compound; case; method; remark; result
the aqueous cleavage of the Si-N bond of Si(NH2)(OH)2-N(SiH3)2 (a cluster model of silicon nitride) by OH⁻ with N(CH3)4⁺; 3 further explicit waters, etchant at 1 mol/L, its parts already together, associative path; ωB97M-V/C-PCM//B3LYP-D4; "this method missed its lab check; ωB97M-V's Si-N barriers are far below those from measured etch rates"; "free energy of activation ΔG_act (25 °C, max. rise from reactants or any prior minimum) 62.2 kJ mol⁻¹; decadic logarithm of the Eyring–Polanyi rate per bond in s⁻¹ at 25 °C with the pre-formed etchant complex at 1 mol dm⁻³ 1.9"
aqueous-phase reaction of F⁻ with Si(SiH3)F2-SiH3 (Si cluster model) that breaks the Si-Si bond; 1 further explicit water, etchant at 1 mol/L, associative path; PBE0-D3(BJ)/SMD//B3LYP-D4; "this method missed its lab check; rough, as its top isn't a saddle; with so few waters the barrier may be far off"; "free energy of activation ΔG_act (25 °C, max. rise from reactants or any prior minimum) 67.7 kJ mol⁻¹; log10 of the pseudo-first-order Eyring rate constant per bond in s⁻¹ at 25 °C and 1 mol/L etchant 0.9"
aqueous-phase reaction of F⁻ with Si(SiH3)(OH)2-SiH3 (Si cluster model) that breaks the Si-Si bond; 4 further explicit waters, etchant at 1 mol/L, associative path; r2SCAN-D4/SMD//B3LYP-D4; this method missed its lab check; "free energy of activation ΔG_act (25 °C, max. rise from reactants or any prior minimum) 38.6 kJ mol⁻¹; log10 of the pseudo-first-order Eyring rate constant per bond in s⁻¹ at 25 °C and 1 mol/L etchant 6.0"
SiH-Si + NH2O⁻ reaction in water (Si–Si cleavage, (111)-like corner of the H-capped Si10 cage); 3 further explicit waters, etchant at 1 mol/L, associative path; ωB97M-V/SMD//B3LYP-D4; this method missed its lab check; "free energy of activation ΔG_act (25 °C, max. rise from reactants or any prior minimum) 69.2 kJ mol⁻¹; log10 of the pseudo-first-order Eyring rate constant per bond in s⁻¹ at 25 °C and 1 mol/L etchant 0.7; decimal logarithm of the second-order Eyring rate coefficient per bond in dm³ mol⁻¹ s⁻¹ at 25 °C and infinite dilution 0.7"
oxidation of the Si–Si bond in the silicon cluster model SiH(SiH3)F-SiH3 by HO2⁻ in aqueous solution; 3 further explicit waters, etchant at 1 mol/L, an alternative to the lowest path found, multistep oxidation; PBE0-D3(BJ)/SMD//B3LYP-D4; "this method missed its lab check; rough, as a constrained structure stands in for a saddle"; free energy of activation ΔG_act (25 °C, max. rise from reactants or any prior minimum) 32.9 kJ mol⁻¹
reaction of Si(OH)3-OH with HF in water that breaks the Si-O bond; 6 further explicit waters, etchant at 1 mol/L, associative path; PBE0-D3(BJ)/SMD//B3LYP-D4; this method missed its lab check; "free energy of activation ΔG_act (25 °C, max. rise from reactants or any prior minimum) 57.6 kJ mol⁻¹; log10 of the pseudo-first-order Eyring rate constant per bond in s⁻¹ at 25 °C and 1 mol/L etchant 2.7"
aqueous reaction of HF with the Si model cluster SiH3-SiH3 that cleaves its Si–Si bond; 1 further explicit water, etchant at 1 mol/L, direct path with no adduct; r2SCAN-D4/SMD//B3LYP-D4; "this method missed its lab check; a structure keeps a stray imaginary mode"; "free energy of activation ΔG_act (25 °C, max. rise from reactants or any prior minimum) 145.3 kJ mol⁻¹; log10 of the pseudo-first-order Eyring rate constant per bond in s⁻¹ at 25 °C and 1 mol/L etchant -12.7"
the aqueous oxidation of the Si-H bond of SiH2(SiH3)-H (a cluster model of silicon) by H2O2 with HCl; 3 further explicit waters, etchant at 1 mol/L, its parts already together, one-step oxidation; DLPNO-CCSD(T)/CBS//B3LYP-D4 plus ωB97M-V/SMD solvation; this method missed its lab check; "free energy of activation ΔG_act (25 °C, max. rise from reactants or any prior minimum) 131.4 kJ mol⁻¹; decadic logarithm of the Eyring–Polanyi rate per bond in s⁻¹ at 25 °C with the pre-formed etchant complex at 1 mol dm⁻³ -10.2"
the aqueous oxidation of the Si-H bond of SiH3-H by H2O2 with F⁻; 3 further explicit waters, etchant at 1 mol/L, its parts already together, multistep oxidation; DLPNO-CCSD(T)/CBS//B3LYP-D4 plus ωB97M-V/SMD solvation; this method missed its lab check; "free energy of activation ΔG_act (25 °C, max. rise from reactants or any prior minimum) 117.8 kJ mol⁻¹; decadic logarithm of the Eyring–Polanyi rate per bond in s⁻¹ at 25 °C with the pre-formed etchant complex at 1 mol dm⁻³ -7.8"
Ti-O bond breaking by OH⁻(aq) in TiO2 modeled as a Ti(OH)F2-OTi(OH)3 cluster; 3 further explicit waters, etchant at 1 mol/L, hydrolysis; LC-ωPBE-D3(BJ)/SMD//B3LYP-D4; "this method missed its lab check; the metal has fewer neighbors than in many solids, so may react far more easily than its film; the metal may hold too few waters; ωB97M-V's barriers on metals are below measured ones; forms with a further bridge, which can be much lower, were left out"; "free energy of activation ΔG_act (25 °C, max. rise from reactants or any prior minimum) 36.4 kJ mol⁻¹; log10 of the pseudo-first-order Eyring rate constant per bond in s⁻¹ at 25 °C and 1 mol/L etchant 6.4"
aqueous cleavage of the Si-O bond of Si(OH)3-OB(OH)3⁻ (a cluster model of borosilicate glass) by water (helped by NH3); 3 further explicit waters, etchant at 1 mol/L, associative path; LC-ωPBE-D3(BJ)/SMD//B3LYP-D4; this method missed its lab check; "free energy of activation ΔG_act (25 °C, max. rise from reactants or any prior minimum) 64.6 kJ mol⁻¹; log10 of the pseudo-first-order Eyring rate constant per bond in s⁻¹ at 25 °C and 1 mol/L etchant 1.5"
H3PO4 attack on a Hf(OH)3-OHf(OH)3 cluster representing HfO2 with Hf–O bond rupture in aqueous medium; 2 further explicit waters, etchant at 1 mol/L, a path on which the metal first binds the new group; ωB97M-V/SMD//B3LYP-D4; "this method missed its lab check; the metal has fewer neighbors than in many solids, so may react far more easily than its film; the metal may hold too few waters; ωB97M-V's barriers on metals are below measured ones; forms with a further bridge, which can be much lower, were left out"; "free energy of activation ΔG_act (25 °C, max. rise from reactants or any prior minimum) 52.0 kJ mol⁻¹; log10 of the pseudo-first-order Eyring rate constant per bond in s⁻¹ at 25 °C and 1 mol/L etchant 3.7"
aqueous scission of the aluminum–oxygen bond in AlCl2(H2O)-OAl(OH)2(H2O) (a molecular model for Al2O3) by HF in the presence of H3O⁺; 3 further explicit waters, etchant at 1 mol/L, its parts already together, a path on which the metal first binds the new group; LC-ωPBE-D3(BJ)/SMD//B3LYP-D4; "this method missed its lab check; the metal has fewer neighbors than in many solids, so may react far more easily than its film; the metal may hold too few waters; ωB97M-V's barriers on metals are below measured ones; forms with a further bridge, which can be much lower, were left out"; "free energy of activation ΔG_act (25 °C, max. rise from reactants or any prior minimum) 45.2 kJ mol⁻¹; decadic logarithm of the Eyring–Polanyi rate per bond in s⁻¹ at 25 °C with the pre-formed etchant complex at 1 mol dm⁻³ 4.9"
Si–H bond scission by HF(aq) in the SiH(SiH3)2–H cluster model of Si; 2 further explicit waters, etchant at 1 mol/L, an alternative to the lowest path found, direct path with no adduct; r2SCAN-D4/SMD//B3LYP-D4; this method missed its lab check; free energy of activation ΔG_act (25 °C, max. rise from reactants or any prior minimum) 107.0 kJ mol⁻¹
the aqueous cleavage of the Ga-O bond of GaF2(H2O)-OGa(OH)2(H2O) (a cluster model of Ga2O3) by HF with H3O⁺; 3 further explicit waters, etchant at 1 mol/L, its parts already together, a path on which the metal first binds the new group; ωB97M-V/SMD//B3LYP-D4; "this method missed its lab check; the metal has fewer neighbors than in many solids, so may react far more easily than its film; the metal may hold too few waters; ωB97M-V's barriers on metals are below measured ones; forms with a further bridge, which can be much lower, were left out"; "free energy of activation ΔG_act (25 °C, max. rise from reactants or any prior minimum) 47.9 kJ mol⁻¹; decadic logarithm of the Eyring–Polanyi rate per bond in s⁻¹ at 25 °C with the pre-formed etchant complex at 1 mol dm⁻³ 4.4"
neutral Si–N hydrolysis of SiF3-N(SiH3)2 (Si3N4 cluster model) in water; 6 further explicit waters, in pure water, an alternative to the lowest path found, associative path; ωB97M-V/SMD//B3LYP-D4; "this method missed its lab check; ωB97M-V's Si-N barriers are far below those from measured etch rates"; free energy of activation ΔG_act (25 °C, max. rise from reactants or any prior minimum) 38.7 kJ mol⁻¹
F⁻-induced V–O bond scission in the V2O5 model cluster VO(OH)2-OVO(OH)2 in water; 3 further explicit waters, etchant at 1 mol/L, an alternative to the lowest path found, a path on which the metal first binds the new group; r2SCAN-D4/SMD//B3LYP-D4; "this method missed its lab check; a structure keeps a stray imaginary mode; the metal has fewer neighbors than in many solids, so may react far more easily than its film; the metal may hold too few waters; ωB97M-V's barriers on metals are below measured ones; forms with a further bridge, which can be much lower, were left out"; free energy of activation ΔG_act (25 °C, max. rise from reactants or any prior minimum) 46.9 kJ mol⁻¹
H3PO4 attack on a GaF2(H2O)-OGa(OH)2(H2O) cluster representing Ga2O3 with Ga–O bond rupture in aqueous medium; 3 further explicit waters, etchant at 1 mol/L, a path on which the metal first binds the new group; ωB97M-V/SMD//B3LYP-D4; "this method missed its lab check; the metal has fewer neighbors than in many solids, so may react far more easily than its film; the metal may hold too few waters; ωB97M-V's barriers on metals are below measured ones; forms with a further bridge, which can be much lower, were left out"; "free energy of activation ΔG_act (25 °C, max. rise from reactants or any prior minimum) 31.8 kJ mol⁻¹; log10 of the pseudo-first-order Eyring rate constant per bond in s⁻¹ at 25 °C and 1 mol/L etchant 7.2"
water-induced Si–O bond scission in aqueous Si(OSiH3)(OH)2-OSiH3 (a molecular model of SiO2); 4 further explicit waters, in pure water, associative path; LC-ωPBE-D3(BJ)/SMD//B3LYP-D4; this method missed its lab check; "free energy of activation ΔG_act (25 °C, max. rise from reactants or any prior minimum) 79.9 kJ mol⁻¹; common logarithm of the transition-state theory (TST) rate per bond per second in pure water at 25 °C -1.2"
the aqueous cleavage of the Ge-Ge bond of GeH2(OH)-GeH3 (a cluster model of germanium) by OH⁻ with N(CH3)4⁺; 3 further explicit waters, etchant at 1 mol/L, its parts already together, associative path; ωB97M-V/SMD//B3LYP-D4; "this method missed its lab check; ωB97M-V's barriers for Ge and SiGe are far above those from measured etch rates"; "free energy of activation ΔG_act (25 °C, max. rise from reactants or any prior minimum) 69.6 kJ mol⁻¹; decadic logarithm of the Eyring–Polanyi rate per bond in s⁻¹ at 25 °C with the pre-formed etchant complex at 1 mol dm⁻³ 0.6"
aqueous oxidation of the Si-H bond of SiH2(SiH3)-H (a cluster model of silicon) by H2O2 with HF; 3 further explicit waters, etchant at 1 mol/L, its parts already together, an alternative to the lowest path found, one-step oxidation; PBE0-D3(BJ)/SMD//B3LYP-D4; this method missed its lab check; free energy of activation ΔG_act (25 °C, max. rise from reactants or any prior minimum) 127.3 kJ mol⁻¹
aqueous-phase reaction of F⁻ with SiF3-Si(OH)3 (Si cluster model) that breaks the Si-Si bond; 3 further explicit waters, etchant at 1 mol/L, an alternative to the lowest path found, associative path; LC-ωPBE-D3(BJ)/SMD//B3LYP-D4; "this method missed its lab check; rough, as a constrained structure stands in for a saddle"; free energy of activation ΔG_act (25 °C, max. rise from reactants or any prior minimum) 118.6 kJ mol⁻¹
HF2⁻-induced Si–Si cleavage of SiH2(SiH3)-SiH3 in water (cluster model for Si); no further explicit waters, etchant at 1 mol/L, an alternative to the lowest path found, direct path with no adduct; r2SCAN-D4/SMD//B3LYP-D4; "this method missed its lab check; with so few waters the barrier may be far off"; free energy of activation ΔG_act (25 °C, max. rise from reactants or any prior minimum) 76.3 kJ mol⁻¹
HF attack on a Hf(OH)3-OHf(OH)3 cluster representing HfO2 with Hf–O bond rupture in aqueous medium; 6 further explicit waters, etchant at 1 mol/L, a path on which the metal first binds the new group; LC-ωPBE-D3(BJ)/SMD//B3LYP-D4; "this method missed its lab check; the metal has fewer neighbors than in many solids, so may react far more easily than its film; the metal may hold too few waters; ωB97M-V's barriers on metals are below measured ones; forms with a further bridge, which can be much lower, were left out"; "free energy of activation ΔG_act (25 °C, max. rise from reactants or any prior minimum) 55.3 kJ mol⁻¹; log10 of the pseudo-first-order Eyring rate constant per bond in s⁻¹ at 25 °C and 1 mol/L etchant 3.1"